1. cubic GaP in F-43m, Sc substituting for Ga at the (110) antiphase boundary, after a lateral shift from the ideal structure, charge state 0: r²SCAN (VASP) relaxation volume far from the fault 11.4 Å^3
2. diamond-cubic Ge, Mn(Ge), most favourable atomic arrangement for each defect charge: DFT (r2SCAN) relaxation volume at charge -2, Fermi level at the top of the valence band 6.9 Å^3, relaxation volume for q = -2, E_F at the CBM -8.0 Å^3, linear strain dependence of the formation energy under in-plane biaxial tension on (001), defect charge -2, Fermi level pinned at the valence band edge -40 meV/%, rate of change of formation energy with axial tensile strain, stress applied along [110] only, charge -2, electron chemical potential at the valence band maximum -20 meV/%
3. α-MoSi2 in I4/mmm, vacancy of Mo: DFT (PBEsol) (remark: not checked against measurements) V_rel -3.0 Å^3, slope of the defect formation energy versus biaxial strain in the (001) plane (tensile positive) 101 meV/%, formation energy change per unit tensile strain under [100] uniaxial stress 37 meV/%
4. wurtzite AlN in P63mc, Re on Al's site, in its lowest form at each charge: hybrid DFT (HSE06) (remark: not checked against measurements) relaxation volume at charge +2, Fermi level at the top of the valence band 5.0 Å^3, relaxation volume for q = +2, E_F at the CBM 19.0 Å^3, linear strain dependence of the formation energy under in-plane biaxial tension on (001), defect charge +2, Fermi level pinned at the valence band edge 34 meV/%, rate of change of formation energy with axial tensile strain, stress applied along [100] only, charge +2, electron chemical potential at the valence band maximum 12 meV/%
5. C54 TiSi2 in Fddd, Sn on Ti's site next to a vacancy of Ti, in the lowest form on its migration path: DFT (PBEsol) (remark: a rival form or path lies close; not checked against measurements) V_rel 7.5 Å^3
6. HfZrO4 in Pc, interstitial H next to interstitial O, an ordered alloy, in its lowest form at each charge: DFT (r2SCAN) (remark: not checked against measurements) relaxation volume at charge +1, Fermi level at the top of the valence band 8.2 Å^3, relaxation volume for q = +1, E_F at the CBM 10.3 Å^3, linear strain dependence of the formation energy under in-plane biaxial tension on (001), defect charge +1, Fermi level pinned at the valence band edge -69 meV/%, rate of change of formation energy with axial tensile strain, stress applied along [100] only, charge +1, electron chemical potential at the valence band maximum -48 meV/%
7. cubic Al3Sc in Pm-3m, S(Al): DFT (r2SCAN) relaxation volume in a 216-site supercell 2.0 Å^3, d_min(defect–Al) 2.65 angstrom, Δr(S), displacement of the defect atom from the site centre 0.52 angstrom, Bader charge on the S point-defect atom -1.68 e
8. θ-TaN in P-6m2, B on N's site: RPBE (remark: not checked against measurements) V_rel 3.8 Å^3, slope of the defect formation energy versus biaxial strain in the (001) plane (tensile positive) -151 meV/%, formation energy change per unit tensile strain under [100] uniaxial stress -54 meV/%